vapor-phase abstraction reaction of Ga(C2H5)3 with bromine atoms producing Ga(C2H4)(C2H5)2 and HBr; PW6B95-D3(BJ)//ωB97X-D3(BJ) (remark: the same calculation in ωB97M-V missed its lab check on activation energies; the saddle lies below the separated products); ΔH‡(298 K) relative to separated reactants on the doublet surface: -8.5 kJ mol⁻¹
insertion channel of the gas-phase SiHCl + SiH3N(CH3)2 reaction leading to CH3N(CH3)SiH2SiH2Cl; ωB97M-V//ωB97X-D3(BJ) (remark: this method missed its lab check on activation energies); ΔH‡ (298 K, singlet path, vs. separated reactants): -23.9 kJ mol⁻¹
the gas-phase reaction Hf(MeCp)2(CH3)2 + SiF(OH)(OSiH3)2 → Hf(OSiF(OSiH3)2)(MeCp)2(CH3) + CH4, second reactant: a molecular model of a silanol beside a fluoride; surface modeled: silica; PW6B95-D3(BJ)//ωB97X-D3(BJ) (remark: not checked against measurements); ΔH‡ (298 K, singlet path, vs. separated reactants): -9.6 kJ mol⁻¹
gas-phase protolysis TaH3Cp2 + HBr → TaH2Cp2Br + H2; PBE0-D3(BJ)//ωB97X-D3(BJ) (remark: the same calculation in ωB97M-V missed its lab check on activation energies); ΔH‡ (298 K, singlet path, vs. separated reactants): 48.3 kJ mol⁻¹
protonolysis reaction AlF3(g) + HBr(g) → AlBrF2(g) + HF(g); PW6B95-D3(BJ)//ωB97X-D3(BJ) (remark: the same calculation in ωB97M-V missed its lab check on activation energies; the saddle lies below the separated products); ΔH‡ (298 K, singlet path, vs. separated reactants): -21.8 kJ mol⁻¹
ligand-exchange pathway from Si(CH2CH3)2(CH3)2 + Zn(C2H5)2 to Si(CH2CH3)3(CH3) + Zn(C2H5)(CH3) in the gas phase; r²SCAN-D4//ωB97X-D3(BJ) (remark: not checked against measurements); ΔH‡ (298 K, singlet path, vs. separated reactants): 196.5 kJ mol⁻¹
protolysis reaction IrCl3(g) + (CH3)3CNH2(g) → Ir((CH3)3CNH)Cl2(g) + HCl(g); PW6B95-D3(BJ)//ωB97X-D3(BJ) (remark: the same calculation in ωB97M-V missed its lab check on activation energies; strong spin-orbit coupling is left out); ΔH‡ (298 K, singlet path, vs. separated reactants): -7.9 kJ mol⁻¹
the gas-phase addition RuOF4 + H2S → Ru(OH)(SH)F4; ωB97M-V//ωB97X-D3(BJ) (remark: not checked against measurements; spin-contaminated; a far lower saddle may exist); enthalpic barrier at 298 K from infinitely separated reactants along the triplet reaction path: 92.7 kJ mol⁻¹
protonolysis reaction Hf(OH)3I(g) + H2O(g) → Hf(OH)4(g) + HI(g); PBE0-D3(BJ)//ωB97X-D3(BJ) (remark: the same calculation in ωB97M-V missed its lab check on activation energies; the saddle lies below the separated products); ΔH‡ (298 K, singlet path, vs. separated reactants): 17.3 kJ mol⁻¹
protonolysis reaction RuCl4(g) + HCOOH(g) → Ru(HCOO)Cl3(g) + HCl(g); r²SCAN-D4//ωB97X-D3(BJ) (remark: the same calculation in ωB97M-V missed its lab check on activation energies; the saddle lies below the separated products; a ground state's spin is unsure); enthalpic barrier at 298 K from infinitely separated reactants along the triplet reaction path: -0.3 kJ mol⁻¹
gas-phase OA reaction Rh(hfac)(CO)2 + NH3 ⟶ RhH(hfac)(NH2)(CO)2, hfac: hexafluoroacetylacetonate; ωB97M-V//ωB97X-D3(BJ) (remark: this method missed its lab check on activation energies); ΔH‡ (298 K, singlet path, vs. separated reactants): 164.6 kJ mol⁻¹
gas-phase reaction CrO2Cl2 + CH3CH(CH3)OH → CrO2(CH3CH(CH3)O)Cl + HCl; PW6B95-D3(BJ)//ωB97X-D3(BJ) (remark: the same calculation in ωB97M-V missed its lab check on activation energies); ΔH‡ (298 K, singlet path, vs. separated reactants): 50.4 kJ mol⁻¹
the gas-phase protolysis SiH3N(CH3)2 + CH3CH2OH → SiH2(N(CH3)2)(OCH2CH3) + H2; PBE0-D3(BJ)//ωB97X-D3(BJ) (remark: the same calculation in ωB97M-V missed its lab check on activation energies); ΔH‡ (298 K, singlet path, vs. separated reactants): 98.9 kJ mol⁻¹
the gas-phase ligand exchange W(CH3)3Cl3 + Al(CH3)3 → W(CH3)4Cl2 + Al(CH3)2Cl; ωB97M-V//ωB97X-D3(BJ) (remark: not checked against measurements); ΔH‡ (298 K, singlet path, vs. separated reactants): -35.8 kJ mol⁻¹
the gas-phase abstraction GeH4 + CF3 → GeH3 + CHF3; r²SCAN-D4//ωB97X-D3(BJ) (remark: the same calculation in ωB97M-V missed its lab check on activation energies); ΔH‡(298 K) relative to separated reactants on the doublet surface: -0.5 kJ mol⁻¹
the gas-phase ligand exchange TiHF3 + SiH4 → TiH2F2 + SiH3F; r²SCAN-D4//ωB97X-D3(BJ) (remark: not checked against measurements; the saddle lies below the separated products); ΔH‡ (298 K, singlet path, vs. separated reactants): 83.1 kJ mol⁻¹
the gas-phase reaction Hf(MeCp)2(CH3)2 + cyclo[NHSiH2NHSiH2] → Hf(NHSiH2NHSiH2CH3)(MeCp)2(CH3), second reactant: a molecular model of a silazane ring of two Si; surface modeled: silicon nitride; r²SCAN-D4//ωB97X-D3(BJ) (remark: not checked against measurements; a structure keeps a stray imaginary mode); ΔH‡ (298 K, singlet path, vs. separated reactants): 52.4 kJ mol⁻¹
the gas-phase protolysis WOCl2I2 + HI → WOClI3 + HCl; PBE0-D3(BJ)//ωB97X-D3(BJ) (remark: the same calculation in ωB97M-V missed its lab check on activation energies); ΔH‡ (298 K, singlet path, vs. separated reactants): 36.5 kJ mol⁻¹
protonolysis reaction Ni(CH2CHCH2)2(g) + CH3SH(g) → Ni(CH2CHCH2)(CH3S)(g) + CH3CHCH2(g); ωB97M-V//ωB97X-D3(BJ) (remark: this method missed its lab check on activation energies); ΔH‡ (298 K, singlet path, vs. separated reactants): 37.6 kJ mol⁻¹
ligand-exchange pathway from GaH2(CH3) + SiH4 to GaH3 + SiH3CH3 in the gas phase; CCSD(T)//ωB97X-D3(BJ) (remark: not checked against measurements; its basis overbinds saddles with such heavy atoms, so the barrier is probably too low); ΔH‡ (298 K, singlet path, vs. separated reactants): 109.7 kJ mol⁻¹
protonolysis reaction WO(OH)Cl3(g) + H2O(g) → WO(OH)2Cl2(g) + HCl(g); PBE0-D3(BJ)//ωB97X-D3(BJ) (remark: the same calculation in ωB97M-V missed its lab check on activation energies; the saddle lies below the separated products); ΔH‡ (298 K, singlet path, vs. separated reactants): -5.2 kJ mol⁻¹
gas-phase abstraction Rh(EtCp)(CO)2 + Br → Rh(cyclo[C(CHCH3)CHCHCHCH])(CO)2 + HBr; r²SCAN-D4//ωB97X-D3(BJ) (remark: the same calculation in ωB97M-V missed its lab check on activation energies; the saddle lies below the separated products); ΔH‡(298 K) relative to separated reactants on the doublet surface: -49.5 kJ mol⁻¹
the gas-phase ligand exchange MoH(O)2Br + SiH4 → MoH2(O)2 + SiH3Br; r²SCAN-D4//ωB97X-D3(BJ) (remark: not checked against measurements); ΔH‡ (298 K, singlet path, vs. separated reactants): 79.0 kJ mol⁻¹
reaction of WBr5 with SiHCl3 to form W(SiCl3)Br4 and HBr in the gas phase; ωB97M-V//ωB97X-D3(BJ) (remark: not checked against measurements; strong spin-orbit coupling is left out); ΔH‡(298 K) relative to separated reactants on the doublet surface: 126.8 kJ mol⁻¹
gas-phase ligand exchange Nb(N(CH3)2)5 + Al(CH3)3 → Nb(N(CH3)2)4(CH3) + Al(N(CH3)2)(CH3)2; r²SCAN-D4//ωB97X-D3(BJ) (remark: not checked against measurements; the saddle lies below the separated products); ΔH‡ (298 K, singlet path, vs. separated reactants): -16.2 kJ mol⁻¹
gas-phase abstraction Ir(acac)(cod) + CH3 → Ir(cyclo[CH2CH2CHCHCH2CHCHCH])(acac) + CH4, acac: acetylacetonate, cod: 1,5-cyclooctadiene; r²SCAN-D4//ωB97X-D3(BJ) (remark: the same calculation in ωB97M-V missed its lab check on activation energies); ΔH‡(298 K) relative to separated reactants on the doublet surface: 17.4 kJ mol⁻¹
reaction of ZnCl2 with Si2Cl6 to form Zn(SiCl3)Cl and SiCl4 in the gas phase; PBE0-D3(BJ)//ωB97X-D3(BJ) (remark: not checked against measurements); ΔH‡ (298 K, singlet path, vs. separated reactants): 138.9 kJ mol⁻¹
ligand-exchange pathway from SiBr4 + TiCl4 to SiBr3Cl + TiBrCl3 in the gas phase; ωB97M-V//ωB97X-D3(BJ) (remark: not checked against measurements); ΔH‡ (298 K, singlet path, vs. separated reactants): 121.0 kJ mol⁻¹
gas-phase protolysis Ti(N(CH3)2)3Cp + HI → Ti(N(CH3)2)3I + CpH; r²SCAN-D4//ωB97X-D3(BJ) (remark: the same calculation in ωB97M-V missed its lab check on activation energies; a far lower saddle may exist); ΔH‡ (298 K, singlet path, vs. separated reactants): 73.8 kJ mol⁻¹
gas-phase reaction Mo(cyclo[CH2CHCHCHCHCHCH])(CO)2 + Si(OH)(CH3)(OSiH3)2 → MoH(cyclo[CH2CHCHCHCHCHCH])(OSi(CH3)(OSiH3)2)(CO)2, second reactant: a molecular model of a silanol beside a methyl; surface modeled: a low-k organosilicate; r²SCAN-D4//ωB97X-D3(BJ) (remark: not checked against measurements); ΔH‡ (298 K, singlet path, vs. separated reactants): -26.6 kJ mol⁻¹
the gas-phase protolysis MoF5 + CH3OH → Mo(CH3O)F4 + HF; PW6B95-D3(BJ)//ωB97X-D3(BJ) (remark: the same calculation in ωB97M-V missed its lab check on activation energies); ΔH‡(298 K) relative to separated reactants on the doublet surface: -20.7 kJ mol⁻¹
protonolysis reaction Rh(CH2CHCH2)(CO)2(g) + CH3SH(g) → Rh(CH3S)(CO)2(g) + CH3CHCH2(g); PBE0-D3(BJ)//ωB97X-D3(BJ) (remark: the same calculation in ωB97M-V missed its lab check on activation energies; the saddle lies below the separated products); ΔH‡ (298 K, singlet path, vs. separated reactants): 15.3 kJ mol⁻¹